Simulation summary

Compound & Symmetry & System & Theory & Remark & Result & expt. \\
\hline
Al$_3$N$_2$As & P3m1, #156 & - & PBE & - & V/N 13.9 Å3/atom & - \\
PbTi$_2$HfO$_6$ & P4/mmm, #123 & - & PBE & doubtful: it includes the strain energy of another functional's geometry & E$_{form}$ -2.33 eV/atom & - \\
ordered Si$_{0.5}$Ge$_{0.5}$ & P6$_3$/mmc, #194 & - & optB88-vdW & - & polycrystalline longitudinal elastic wave velocity v$_l$ 4.605 km s⁻¹; v$_t$ (polycrystal) 2.344 km s⁻¹; Debye temperature Θ$_D$ from the average sound velocity 291.4 K & - \\
Hf$_4$AuAgAl$_6$ & C2/m, #12 & - & MACE-MPA-0 (machine-learned potential) & - & bulk elastic modulus 146 GPa & - \\
TiMoC & R3m & - & PBE & - & calculated band gap 0.00 eV & - \\
ZrSiO4 & Cmmm & - & r²SCAN+D3(BJ)-ATM & - & shear modulus (VRH average) 134.1 GPa; VRH Young's modulus 343.5 GPa & ZrSiO4 (zircon, I41/amd): shear modulus 109 GPa (single crystal, 298 K, isotropic average, nonmetamict), Young's modulus 226 GPa (ceramic, 293 K, sintered thin rods) \\
CsLiCdF4 & P4/mmm & - & MACE-MPA-0 (machine-learned potential) & - & V/N 21.6 Å3/atom & - \\
ordered Cd$_{0.5}$Zn$_{0.5}$S$_{0.75}$Se$_{0.25}$ & P3m1, #156 & uniaxial strain ε = +1% along [0001] & Stillinger-Weber (force field) & - & strain energy per atom 0.796 meV per atom; stress along the uniaxial loading direction (positive for tension) 1.130 GPa & - \\
Li$_2$MgSn & Fm$\bar{3}$m, #225 & - & PET-MAD-S 1.6 (machine-learned potential) & - & E$_{form}$ -0.37 eV/atom & - \\
InScO$_3$ & R3c, #161 & - & r2SCAN & - & calculated band gap 3.51 eV & - \\
gamma-TaNO & - & +1.6% [001] uniaxial strain, lateral dimensions fixed & PBEsol & - & nearest-neighbor distance averaged over all atoms 1.954 angstrom; shortest N–neighbor distance in the first coordination shell 1.917 angstrom; longest N–neighbour distance in the first coordination sphere 2.232 angstrom & - \\
wurtzite AlN & P63mc & -0.5% uniaxial strain along [0001] & PBE & - & electron band mass 0.30 m_e & - \\
ordered W$_{0.5}$Mo$_{0.5}$S$_3$ & P4/mmm, #123 & - & PET-OMAD-S (machine-learned potential) & - & c$_{44}$ 15.82 GPa; ν$_H$ 0.342; polycrystalline longitudinal elastic wave velocity v$_l$ 6.002 km s⁻¹; v$_t$ (polycrystal) 2.939 km s⁻¹; Debye temperature Θ$_D$ from the average sound velocity 336.4 K & - \\
GeScGa$_3$Te$_7$ & P3m1, #156 & - & rVV10 & - & electronic density of states near the Fermi level (within about 0.4 eV) 0.450 states/eV per atom & - \\
Re4S3Te5 & P3m1 & - & rVV10 & doubtful & c-axis length 27.31 angstrom & - \\
VMoO$_5$ (vanadyl molybdate) & I4mm, #107 & - & revTPSS & - & electronic density of states near the Fermi level (within about 0.2 eV) 0.297 states/eV per atom & - \\
PdNiGeSi & Pm & +1.6% uniaxial strain along [100] & optB86b-vdW & - & electronic density of states near the Fermi level (within about 0.2 eV) 0.304 states/eV per atom & - \\
InGa$_4$AlN$_6$ & Cm, #8 & uniaxial strain ε = +2% along [100] & MACE-MPA-0 (machine-learned potential) & - & strain energy per atom 3.586 meV per atom; stress along the uniaxial loading direction (positive for tension) 4.735 GPa & - \\
Ru$_2$CoNi & P$\bar{6}$m2, #187 & - & PBEsol & - & crystal density 11.12 g/cm^3; nearest-neighbor distance averaged over all atoms 2.509 angstrom; lattice parameter a 2.612 angstrom; c-axis length 8.081 angstrom; average distance from the Co site to its 12 nearest neighbors 2.555 angstrom & - \\
PbTiO$_2$Te & P4/mmm, #123 & - & SCAN & - & calculated band gap 0.00 eV & - \\
ordered Mg$_{0.25}$Cd$_{0.75}$Se & P3m1, #156 & - & PBE & - & calculated band gap 0.86 eV & - \\
HgIn & R$\bar{3}$m, #166 & ε$_{biax}$ = -2.4% in the (0001) plane & PBEsol & - & minimum optical phonon frequency ω$_{min}$ at the Γ point (imaginary modes negative) 61.63 1/cm & - \\
ordered Cs$_{1.5}$Rb$_{1.5}$OBr & Fmmm, #69 & ε$_{biax}$ = +1.5% in the (001) plane & SevenNet-l3i5 (machine-learned potential) & - & V/N 38.7 Å3/atom & - \\
ordered SrHf$_{0.5}$Ti$_{0.5}$O$_3$ & Pmm2, #25 & - & PBE & - & V/N 13.4 Å3/atom & - \\